First-principles data

* amorphous silicon oxycarbide with 9% C and no H (modelled as Si42C10O64), reaction Si-C + H2S → Si-SH + H-C of one molecule with one Si-C bond, at one 1.88 Å bond picked as typical, with the attacked Si bonded to 2 O and 2 C, and the leaving C to 4 Si at angles of 87°, 109° and 139° to the bond: r²SCAN+rVV10 (remark: the glass is a bond-switching model) zero-point contribution to the precursor-state energy (referenced to the gas-phase molecule and pristine glass) 0.05 eV, transition-state ΔZPE with respect to the free molecule and the bare glass 0.00 eV, reaction-energy zero-point correction ΔZPE (free gas and pristine glass as reference) 0.17 eV
* a-GeS₂, reaction Ge-S + H2S → Ge-SH + H-S of one molecule with one Ge-S bond, local geometry of one site selected for a low transition state: Ge–S 2.15 Å, Ge–S–Ge 105°, 3 S nearest neighbours at the attacked Ge, 2 Ge at the leaving S: r²SCAN+rVV10 (remark: a learned potential made the glass) zero-point contribution to the precursor-state energy (referenced to the gas-phase molecule and pristine glass) 0.09 eV
* a-TiO₂, reaction Ti-O + H2S → Ti-SH + H-O of one molecule with one Ti-O bond, local geometry of one bond selected for a low transition state: length 1.88 Å, Ti–O–Ti angles involving it 94° and 131°, 6 O nearest neighbours at the attacked Ti, 3 Ti at the leaving O: r²SCAN+rVV10 (remark: a learned potential made the glass; other bonds change too; includes a lasting rearrangement of the glass) zero-point contribution to the precursor-state energy (referenced to the gas-phase molecule and pristine glass) 0.12 eV
* SiOCN (amorphous, 11 at% H, model formula Si₄₀O₄₀N₁₈C₁₀H₁₄), reaction Si-N + H2S → Si-SH + H-N of one molecule with one Si-N bond, for a single 1.75 Å bond selected for a low-lying final state, target Si attached to 2 O and 2 N, leaving N 3-fold coordinated by Si at 125° and 126° to the bond: r²SCAN+rVV10 (remark: the glass is a bond-switching model) zero-point contribution to the precursor-state energy (referenced to the gas-phase molecule and pristine glass) 0.04 eV, transition-state ΔZPE with respect to the free molecule and the bare glass 0.09 eV, reaction-energy zero-point correction ΔZPE (free gas and pristine glass as reference) 0.16 eV